Task: estimate the r2SCAN meta-GGA result for La$_6$CN$_2$F$_3$ (C2/m, no. 12).
Answer: imaginary part of the interband dielectric function at 0.5 eV 44, imaginary part of the interband dielectric function at 0.75 eV 31, imaginary part of the interband dielectric function at 1 eV 23, imaginary part of the interband dielectric function at 1.25 eV 13, imaginary part of the interband dielectric function at 1.5 eV 6.3 and imaginary part of the interband dielectric function at 2 eV 3.8

Q: What does r2SCAN meta-GGA give for Co$_3$Cu$_2$Ga$_8$ (Cmmm, no. 65)?
A: The CIE L* is 75, the redness (a*) is 1, the b* value is -3 and the chroma C* is 3.

Q: What does r2SCAN meta-GGA give for MoPd$_2$Pt$_3$ (Cmmm, no. 65)?
A: The imaginary part of the interband dielectric function at 0.5 eV is 114, the imaginary part of the interband dielectric function at 0.75 eV is 83, the imaginary part of the interband dielectric function at 1 eV is 60, the imaginary part of the interband dielectric function at 1.25 eV is 51, the imaginary part of the interband dielectric function at 1.5 eV is 55 and the imaginary part of the interband dielectric function at 2 eV is 45.

Task: estimate the r2SCAN meta-GGA result for LiTiCoSi (F-43m, no. 216).
Answer: energy spacing of the two uppermost valence bands 0.00 eV